Crystal	Space group	System	Theory	Remark	Result
V3Nb3Ge2Si	P-62m	under an applied pressure of 10 GPa	GGA-PBEsol	-	electronic DOS in a window of about ±0.2 eV centered on the Fermi energy 1.060 states/eV per atom; spin polarization near E_F -16.19 %; largest local magnetic moment (spin contribution) 0.407 μB
Zr3NbTi2Ge4	Amm2	-	WC	-	electronic DOS in a window of about ±0.2 eV centered on the Fermi energy 0.860 states/eV per atom
MoWPt4	C2/m	-	vdW-DF-C09	doubtful: it includes the strain energy of another functional's geometry	E_f -0.38 eV atom⁻¹
SnGe4Pb7	P3m1	-	GGA-PBEsol	-	E_f 0.19 eV atom⁻¹
Ba2NiO4	Fd-3m	-	r²SCAN	-	volume 17.5 A^3/atom
PdHF6	C2/m	-	vdW-DF	-	volume 12.7 A^3/atom
Sc2OsAu	P4/mmm	-	HSE06	-	elastic-constant Debye temperature T_D 290.1 K
Cu2CoTiSe4	I-42m	-	PET-OMat-S (machine-learned potential)	-	bulk modulus B 68 GPa